First-principles data

bixbyite Al₂O₃ by HSE06 hybrid DFT → net magnetic moment 0.00 μB/atom
CaMg2Se3 (P-3m1) by r2SCAN+rVV10 → net magnetic moment 0.00 μB/atom
Mg₂NiO₃ (#71) by HSE06 hybrid DFT → net magnetic moment 0.00 μB/atom
Li₂MgHf₂N₄ (#166) by r2SCAN meta-GGA → net magnetic moment 0.00 μB/atom
Ba₂LaN₂ (#166) by r2SCAN+rVV10 → net magnetic moment 0.00 μB/atom
Y₃HfSn₈ (#2) by r2SCAN meta-GGA → net magnetic moment 0.00 μB/atom
NiPtSi₂ (#11) by r2SCAN meta-GGA → net magnetic moment 0.00 μB/atom
CuGa₂Al₂Sb₃Te₂ (#119) by r2SCAN meta-GGA → net magnetic moment 0.00 μB/atom
Ta₃CdP₂S₂ (#189) by r2SCAN meta-GGA → net magnetic moment 0.00 μB/atom
Y₈AgSc₇O₁₆(O₂)₈ (#8) by r2SCAN meta-GGA (remark: the magnetic order is undecided) → net magnetic moment 0.04 μB/atom
Rb₅SiO₄(OH) (#12) by r2SCAN meta-GGA → net magnetic moment 0.00 μB/atom
RaHf₂N₃ (#164) by r2SCAN meta-GGA → net magnetic moment 0.00 μB/atom
BeCdSn₂P₄ (#82) by HSE06 hybrid DFT → net magnetic moment 0.00 μB/atom
MnCo₆Al₅ (#65) by r2SCAN meta-GGA → net magnetic moment 0.00 μB/atom
MnTe₂ (#58) by r2SCAN meta-GGA → net magnetic moment 0.00 μB/atom
brownmillerite Sr₂In₂O₅ by r2SCAN meta-GGA → net magnetic moment 0.00 μB/atom
NbMo4B5 (I41/a) by r2SCAN meta-GGA → net magnetic moment 0.00 μB/atom
KGaTe₂ (#15) by r2SCAN+rVV10 → net magnetic moment 0.00 μB/atom
V₉Hg₂B₁₆ (#71) by r2SCAN meta-GGA → net magnetic moment 0.00 μB/atom
CrSiTeO₈ (#14) by r2SCAN+rVV10 → net magnetic moment 0.00 μB/atom
Ba4Eu4Zn3PtO15 (P63mc) by r2SCAN meta-GGA (remark: the magnetic order is undecided) → net magnetic moment 0.89 μB/atom
Sc2Zr8O19 (P-4m2) by r2SCAN+rVV10 → net magnetic moment 0.00 μB/atom
Ti₁₂Co₁₄Al₃₃ (#123) by r2SCAN meta-GGA → net magnetic moment 0.07 μB/atom
PbS (#2) by r2SCAN+rVV10 → net magnetic moment 0.00 μB/atom